Simulation summary

r²SCAN+rVV10 gives an F atom (bonded to Hf of the surface) of reacted SF4 (split into F3S (on O) and F (on Hf)) on hydroxylated monoclinic HfO<sub>2</sub>(-111) surface (2.3 terminal OH/nm², 2.3 bridging OH/nm²) (coverage 0.76 per nm²) (remark: other products may be lower) a length of the F-Hf bond to the substrate of 1.97 Å and a vertical distance above the highest heavy atom of the adsorbate-free surface of 0.4 Å.